Relaxed structures from a DFT study of the etch step *Zr + *OH + HF(g) → *Zr-F + H2O(g) (HF turning OH into H2O) on hydroxylated monoclinic ZrO2(001), with 7.5 bridging OH per nm²

They can include metastable forms and reference structures, such as a clean host or a free molecule. Learned potentials proposed many of the starting structures, and made any amorphous part.

A slab (FH15O71Zr32), relaxed in r2SCAN+rVV10 with the first 36 atoms held:
119
Lattice="10.2553 0 0 0 10.4642 0 0 0 27.5" pbc="T T F"
H 3.344 1.965 6.001
H 8.471 1.965 6.001
H 3.344 7.197 6
H 8.47 7.197 6.002
O 3.894 1.322 6.456
O 9.021 1.323 6.457
O 3.893 6.554 6.456
O 9.021 6.554 6.457
H 0.603 0.282 6.557
H 5.73 0.278 6.562
H 0.602 5.511 6.561
H 5.73 5.51 6.561
O 4.349 3.903 6.783
O 9.478 3.904 6.783
O 4.349 9.136 6.783
O 9.477 9.136 6.783
O 1.222 0.825 7.076
O 6.349 0.824 7.077
O 1.222 6.057 7.077
O 6.349 6.056 7.077
Zr 3.026 5.014 7.702
Zr 8.153 5.014 7.702
Zr 3.026 10.246 7.702
Zr 8.154 10.246 7.702
Zr 5.121 2.435 7.93
Zr 10.249 2.435 7.93
Zr 5.122 7.667 7.93
Zr 10.249 7.667 7.93
O 1.74 3.493 8.247
O 6.868 3.492 8.246
O 1.74 8.725 8.247
O 6.868 8.724 8.246
O 3.649 1.244 9.036
O 8.777 1.244 9.037
O 3.649 6.476 9.036
O 8.777 6.476 9.037
O 4.068 3.924 9.339
O 9.197 3.925 9.34
O 4.069 9.157 9.339
O 9.196 9.157 9.339
O 0.862 1.637 9.842
O 5.989 1.638 9.844
O 0.862 6.869 9.844
O 5.989 6.87 9.841
Zr 2.496 2.8 10.24
Zr 7.624 2.799 10.241
Zr 2.497 8.032 10.24
Zr 7.623 8.033 10.24
Zr 4.759 0.224 10.676
Zr 9.886 0.224 10.676
Zr 4.759 5.456 10.675
Zr 9.887 5.456 10.676
O 1.31 4.279 10.999
O 6.44 4.28 10.994
O 1.31 9.512 10.996
O 6.438 9.514 10.996
O 3.188 1.338 11.627
O 8.316 1.336 11.629
O 3.187 6.568 11.628
O 8.316 6.569 11.627
O 3.659 3.881 11.925
O 8.788 3.877 11.926
O 3.658 9.111 11.922
O 8.786 9.112 11.924
O 0.406 0.931 12.564
O 5.531 0.933 12.567
O 0.401 6.161 12.567
O 5.534 6.163 12.559
Zr 2.091 4.993 12.881
Zr 7.221 4.993 12.876
Zr 2.093 10.223 12.875
Zr 7.219 10.226 12.88
Zr 4.35 2.43 13.31
Zr 9.476 2.421 13.317
Zr 4.348 7.652 13.312
Zr 9.472 7.657 13.312
O 0.878 3.553 13.697
O 6.005 3.56 13.69
O 0.875 8.791 13.691
O 6.001 8.79 13.689
O 2.775 1.296 14.222
O 7.898 1.296 14.226
O 2.764 6.533 14.221
O 7.896 6.527 14.222
O 3.213 3.988 14.512
O 8.342 3.98 14.509
O 3.217 9.21 14.507
O 8.338 9.212 14.509
O 5.074 1.772 15.324
O 10.215 1.752 15.333
O 5.078 6.985 15.316
O 10.204 7.002 15.321
Zr 1.723 2.779 15.618
Zr 6.847 2.789 15.618
Zr 1.709 8.011 15.614
Zr 6.838 8.014 15.617
Zr 3.817 0.225 15.841
Zr 8.93 0.217 15.867
Zr 3.792 5.465 15.871
Zr 8.931 5.455 15.86
O 0.507 4.425 16.418
O 5.626 4.424 16.432
O 5.636 9.672 16.405
O 0.509 9.655 16.452
O 2.477 1.295 16.789
O 7.603 1.331 16.789
O 2.421 6.544 16.772
O 7.601 6.557 16.786
H 1.122 5.008 16.902
H 6.24 4.987 16.938
H 6.243 10.216 16.938
H 1.139 10.275 16.869
F 2.965 9.123 17.002
O 2.949 3.888 17.087
O 8.078 3.906 17.087
O 8.071 9.132 17.088
H 3.499 3.256 17.557
H 8.613 3.259 17.555
H 8.594 8.49 17.575

A slab (FH15O71Zr32), relaxed in r2SCAN+rVV10 with the first 36 atoms held:
119
Lattice="10.2553 0 0 0 10.4642 0 0 0 27.5" pbc="T T F"
H 3.344 1.965 6.001
H 8.471 1.965 6.001
H 3.344 7.197 6
H 8.47 7.197 6.002
O 3.894 1.322 6.456
O 9.021 1.323 6.457
O 3.893 6.554 6.456
O 9.021 6.554 6.457
H 0.603 0.282 6.557
H 5.73 0.278 6.562
H 0.602 5.511 6.561
H 5.73 5.51 6.561
O 4.349 3.903 6.783
O 9.478 3.904 6.783
O 4.349 9.136 6.783
O 9.477 9.136 6.783
O 1.222 0.825 7.076
O 6.349 0.824 7.077
O 1.222 6.057 7.077
O 6.349 6.056 7.077
Zr 3.026 5.014 7.702
Zr 8.153 5.014 7.702
Zr 3.026 10.246 7.702
Zr 8.154 10.246 7.702
Zr 5.121 2.435 7.93
Zr 10.249 2.435 7.93
Zr 5.122 7.667 7.93
Zr 10.249 7.667 7.93
O 1.74 3.493 8.247
O 6.868 3.492 8.246
O 1.74 8.725 8.247
O 6.868 8.724 8.246
O 3.649 1.244 9.036
O 8.777 1.244 9.037
O 3.649 6.476 9.036
O 8.777 6.476 9.037
O 4.068 3.924 9.341
O 9.196 3.924 9.34
O 4.069 9.156 9.338
O 9.196 9.156 9.339
O 0.862 1.638 9.842
O 5.991 1.636 9.84
O 0.863 6.868 9.841
O 5.99 6.868 9.842
Zr 2.497 2.799 10.242
Zr 7.623 2.8 10.241
Zr 2.496 8.032 10.24
Zr 7.624 8.031 10.24
Zr 4.76 0.224 10.674
Zr 9.887 0.224 10.674
Zr 4.758 5.456 10.677
Zr 9.887 5.457 10.675
O 1.309 4.276 11
O 6.438 4.28 10.997
O 1.312 9.515 10.992
O 6.437 9.51 10.997
O 3.189 1.336 11.63
O 8.316 1.337 11.629
O 3.188 6.569 11.629
O 8.315 6.568 11.628
O 3.657 3.878 11.929
O 8.787 3.879 11.926
O 3.661 9.112 11.921
O 8.786 9.111 11.923
O 0.407 0.938 12.56
O 5.538 0.937 12.557
O 0.407 6.168 12.557
O 5.533 6.166 12.563
Zr 2.09 4.991 12.878
Zr 7.219 4.993 12.879
Zr 2.093 10.226 12.875
Zr 7.221 10.226 12.875
Zr 4.347 2.415 13.32
Zr 9.482 2.427 13.313
Zr 4.352 7.66 13.312
Zr 9.472 7.652 13.313
O 0.87 3.569 13.701
O 5.996 3.565 13.694
O 0.87 8.794 13.681
O 5.997 8.801 13.695
O 2.761 1.293 14.23
O 7.905 1.296 14.227
O 2.766 6.535 14.224
O 7.89 6.529 14.225
O 3.214 3.981 14.518
O 8.339 3.979 14.509
O 3.208 9.212 14.502
O 8.333 9.217 14.507
O 5.092 1.745 15.309
O 10.226 1.739 15.329
O 5.082 6.999 15.325
O 10.218 6.97 15.308
Zr 1.726 2.793 15.635
Zr 6.837 2.787 15.612
Zr 1.732 8 15.588
Zr 6.843 8.027 15.619
Zr 3.785 0.226 15.877
Zr 8.926 0.241 15.854
Zr 3.808 5.458 15.864
Zr 8.928 5.455 15.862
F 0.431 9.574 16.29
O 0.492 4.416 16.447
O 5.631 4.426 16.43
O 5.614 9.649 16.452
O 7.595 1.33 16.786
O 2.555 1.407 16.806
O 2.474 6.567 16.783
O 7.612 6.577 16.793
H 1.108 4.969 16.96
H 6.244 4.97 16.955
H 6.23 10.21 16.955
O 2.947 3.949 17.112
O 8.066 3.908 17.091
O 2.873 9.147 17.069
O 8.093 9.155 17.093
H 3.47 3.273 17.553
H 8.603 3.266 17.562
H 3.388 8.511 17.573
H 8.6 8.485 17.559

A slab (FH15O71Zr32), relaxed in r2SCAN+rVV10 with the first 36 atoms held:
119
Lattice="10.2553 0 0 0 10.4642 0 0 0 25" pbc="T T F"
H 3.344 1.965 6.001
H 8.471 1.965 6.001
H 3.344 7.197 6
H 8.47 7.197 6.002
O 3.894 1.322 6.456
O 9.021 1.323 6.457
O 3.893 6.554 6.456
O 9.021 6.554 6.457
H 0.603 0.282 6.557
H 5.73 0.278 6.562
H 0.602 5.511 6.561
H 5.73 5.51 6.561
O 4.349 3.903 6.783
O 9.478 3.904 6.783
O 4.349 9.136 6.783
O 9.477 9.136 6.783
O 1.222 0.825 7.076
O 6.349 0.824 7.078
O 1.222 6.057 7.077
O 6.349 6.056 7.077
Zr 3.026 5.014 7.702
Zr 8.153 5.014 7.702
Zr 3.026 10.246 7.702
Zr 8.154 10.246 7.702
Zr 5.121 2.435 7.93
Zr 10.249 2.435 7.93
Zr 5.122 7.667 7.93
Zr 10.249 7.667 7.93
O 1.74 3.493 8.247
O 6.868 3.492 8.246
O 1.74 8.725 8.247
O 6.868 8.724 8.246
O 3.649 1.244 9.036
O 8.777 1.244 9.037
O 3.649 6.476 9.036
O 8.777 6.476 9.037
O 4.068 3.924 9.339
O 9.197 3.925 9.34
O 4.069 9.157 9.339
O 9.196 9.157 9.339
O 0.862 1.637 9.842
O 5.989 1.638 9.844
O 0.862 6.869 9.844
O 5.989 6.87 9.841
Zr 2.496 2.8 10.24
Zr 7.624 2.799 10.241
Zr 2.497 8.032 10.24
Zr 7.623 8.033 10.24
Zr 4.759 0.224 10.676
Zr 9.886 0.224 10.676
Zr 4.759 5.456 10.675
Zr 9.887 5.456 10.676
O 1.31 4.279 10.999
O 6.44 4.28 10.994
O 1.31 9.512 10.996
O 6.438 9.514 10.996
O 3.188 1.338 11.627
O 8.316 1.336 11.629
O 3.187 6.568 11.627
O 8.316 6.569 11.627
O 3.659 3.881 11.925
O 8.788 3.877 11.926
O 3.658 9.111 11.922
O 8.786 9.112 11.924
O 0.406 0.931 12.564
O 5.531 0.933 12.567
O 0.401 6.161 12.567
O 5.534 6.163 12.559
Zr 2.09 4.993 12.881
Zr 7.221 4.993 12.876
Zr 2.093 10.223 12.875
Zr 7.219 10.226 12.88
Zr 4.35 2.43 13.31
Zr 9.476 2.421 13.317
Zr 4.348 7.652 13.312
Zr 9.472 7.657 13.312
O 0.878 3.553 13.697
O 6.005 3.56 13.69
O 0.875 8.791 13.691
O 6.001 8.79 13.689
O 2.774 1.296 14.222
O 7.898 1.296 14.226
O 2.764 6.533 14.221
O 7.896 6.527 14.222
O 3.213 3.988 14.512
O 8.342 3.98 14.509
O 3.217 9.21 14.507
O 8.338 9.212 14.509
O 5.074 1.772 15.324
O 10.215 1.752 15.333
O 5.078 6.985 15.316
O 10.204 7.002 15.321
Zr 1.722 2.779 15.618
Zr 6.847 2.789 15.618
Zr 1.709 8.011 15.614
Zr 6.838 8.014 15.617
Zr 3.817 0.225 15.841
Zr 8.93 0.217 15.867
Zr 3.792 5.465 15.871
Zr 8.931 5.455 15.86
O 0.506 4.425 16.418
O 5.626 4.425 16.431
O 5.636 9.672 16.405
O 0.509 9.655 16.452
O 2.477 1.295 16.789
O 7.603 1.331 16.789
O 2.421 6.544 16.772
O 7.601 6.557 16.786
H 1.122 5.008 16.902
H 6.24 4.987 16.937
H 6.243 10.216 16.938
H 1.139 10.275 16.869
F 2.965 9.123 17.002
O 2.949 3.888 17.087
O 8.078 3.906 17.087
O 8.071 9.132 17.088
H 3.498 3.256 17.557
H 8.613 3.259 17.555
H 8.594 8.49 17.575

A slab (FH15O71Zr32), relaxed in r2SCAN+rVV10 with the first 36 atoms held:
119
Lattice="10.2553 0 0 0 10.4642 0 0 0 25" pbc="T T F"
H 3.344 1.965 6.001
H 8.471 1.965 6.001
H 3.344 7.197 6
H 8.47 7.197 6.002
O 3.894 1.322 6.456
O 9.021 1.323 6.457
O 3.893 6.554 6.456
O 9.021 6.554 6.457
H 0.603 0.282 6.557
H 5.73 0.278 6.562
H 0.602 5.511 6.561
H 5.73 5.51 6.561
O 4.349 3.903 6.783
O 9.478 3.904 6.783
O 4.349 9.136 6.783
O 9.477 9.136 6.783
O 1.222 0.825 7.076
O 6.349 0.824 7.078
O 1.222 6.057 7.077
O 6.349 6.056 7.077
Zr 3.026 5.014 7.702
Zr 8.153 5.014 7.702
Zr 3.026 10.246 7.702
Zr 8.154 10.246 7.702
Zr 5.121 2.435 7.93
Zr 10.249 2.435 7.93
Zr 5.122 7.667 7.93
Zr 10.249 7.667 7.93
O 1.74 3.493 8.247
O 6.868 3.492 8.246
O 1.74 8.725 8.247
O 6.868 8.724 8.246
O 3.649 1.244 9.036
O 8.777 1.244 9.037
O 3.649 6.476 9.036
O 8.777 6.476 9.037
O 4.068 3.924 9.341
O 9.196 3.924 9.34
O 4.069 9.156 9.338
O 9.196 9.156 9.339
O 0.862 1.637 9.841
O 5.991 1.636 9.84
O 0.863 6.868 9.841
O 5.989 6.868 9.843
Zr 2.497 2.799 10.242
Zr 7.623 2.8 10.241
Zr 2.496 8.032 10.24
Zr 7.624 8.031 10.24
Zr 4.76 0.224 10.674
Zr 9.887 0.224 10.674
Zr 4.758 5.456 10.677
Zr 9.887 5.457 10.675
O 1.309 4.276 11
O 6.437 4.279 10.998
O 1.312 9.515 10.992
O 6.437 9.51 10.997
O 3.189 1.336 11.63
O 8.316 1.337 11.629
O 3.188 6.569 11.629
O 8.315 6.568 11.629
O 3.657 3.878 11.929
O 8.787 3.879 11.926
O 3.661 9.112 11.921
O 8.786 9.111 11.923
O 0.407 0.937 12.56
O 5.538 0.938 12.557
O 0.407 6.167 12.557
O 5.533 6.167 12.563
Zr 2.09 4.991 12.878
Zr 7.219 4.993 12.879
Zr 2.093 10.226 12.875
Zr 7.221 10.226 12.875
Zr 4.347 2.415 13.32
Zr 9.482 2.427 13.313
Zr 4.352 7.66 13.312
Zr 9.472 7.652 13.313
O 0.869 3.569 13.701
O 5.996 3.565 13.694
O 0.87 8.794 13.681
O 5.997 8.801 13.695
O 2.761 1.293 14.23
O 7.905 1.296 14.227
O 2.766 6.535 14.224
O 7.89 6.529 14.225
O 3.214 3.981 14.518
O 8.339 3.978 14.509
O 3.208 9.212 14.502
O 8.333 9.217 14.507
O 5.092 1.745 15.309
O 10.226 1.739 15.329
O 5.082 6.999 15.324
O 10.217 6.97 15.308
Zr 1.726 2.793 15.635
Zr 6.837 2.788 15.612
Zr 1.732 8 15.588
Zr 6.843 8.027 15.619
Zr 3.785 0.226 15.878
Zr 8.925 0.241 15.854
Zr 3.808 5.458 15.864
Zr 8.928 5.455 15.862
F 0.431 9.574 16.29
O 0.491 4.416 16.447
O 5.631 4.425 16.43
O 5.613 9.649 16.452
O 7.595 1.33 16.786
O 2.555 1.407 16.807
O 2.474 6.567 16.783
O 7.612 6.578 16.793
H 1.107 4.969 16.961
H 6.244 4.969 16.957
H 6.23 10.21 16.956
O 2.946 3.949 17.113
O 8.066 3.908 17.091
O 2.873 9.146 17.069
O 8.093 9.155 17.093
H 3.469 3.273 17.553
H 8.603 3.266 17.562
H 3.388 8.511 17.573
H 8.599 8.485 17.559
